First-principles data

NpSeO₅ [P2₁/m], two-dimensional crystal, 2-layer slab | r2SCAN+D3(BJ) | conduction band minimum below the vacuum level: 5.69 eV